InGaZnO<sub>4</sub> (amorphous, low density, 4.75 g/cm³), O atom (bonded to 1 In, 2 Ga and 1 Zn; to 1 In and 2 Ga without the defect; 2.83 Å from the defect) at interstitial H (charge -1; as H on metal; nearest metals Ga at 1.6 Å, In at 2.9 Å, Zn at 2.9 Å, In at 3.1 Å and Zn at 3.1 Å) by DFT-r2SCAN (remark: not checked against measurements; a learned potential made the glass; the structure isn't a minimum in HSE06; usually not the lowest form at this charge; includes a lasting rearrangement of the glass; without the cell's charged background, about 0.2 eV higher per unit of positive charge; with the core hole its sign may differ) => initial-state O 1s core-level binding energy shift relative to the O average in the defect-free film 0.15 eV, ΔE<sub>B</sub>(O 1s, initial state) with respect to the same site in the defect-free cell 0.09 eV